DFT results

| Formula | Symmetry | Case | Functional | Calculated E_gap [eV] |
|---|---|---|---|---|
| ordered Sn0.25Si0.125Ge0.625 | Cm, #8 | ε_biax = +3% in the (001) plane | r2SCAN meta-GGA | 0.00 |